## monoclinic HfO2 (space group P21/c), C on O's site next to Nb on Hf's site, in its lowest form at each charge
HSE06 hybrid DFT results
remark: the supercell may bias an open shell's anisotropy; not checked against measurements
change in formation energy at a hydrostatic volume change of -1.5% (charge +2, Fermi level at the valence band top): 6 meV
change in formation energy at a hydrostatic volume change of +1.5% (charge +2, Fermi level at the valence band top): -26 meV
change in formation energy at -2% biaxial strain in the (001) plane (charge +2, Fermi level at the valence band top): -150 meV
change in formation energy at +2% biaxial strain in the (001) plane (charge +2, Fermi level at the valence band top): -7 meV
change in formation energy at -1% strain under uniaxial stress along [100] (charge +2, Fermi level at the valence band top): -45 meV
change in formation energy at +1% strain under uniaxial stress along [100] (charge +2, Fermi level at the valence band top): 40 meV

## hexagonal lanthanum(III) oxide, complex of substitutional Y on the La site and an O interstitial, ground-state structure at each charge state q
HSE06 hybrid DFT results
remark: not checked against measurements
change in formation energy at a hydrostatic volume change of -1.5% (charge +2, Fermi level at the valence band top): 180 meV
change in formation energy at a hydrostatic volume change of +1.5% (charge +2, Fermi level at the valence band top): -179 meV
change in formation energy at +2% biaxial strain in the (001) plane (charge +2, Fermi level at the valence band top): -171 meV
change in formation energy at -1% strain under uniaxial stress along [100] in the most favourable orientation (charge +2, Fermi level at the valence band top): 80 meV
change in formation energy at +1% strain under uniaxial stress along [100] in the most favourable orientation (charge +2, Fermi level at the valence band top): -16 meV